Simulation summary

We ran r²SCAN+D3(BJ) on TiAs2O6ClF (P3) (remark: doubtful: the cell and its end members may not have kept one structure) and found that its ΔH_mix relative to TiAs2O6F2 (P-3) and TiAs2O6Cl2 (P-3) is 3.431 meV/atom.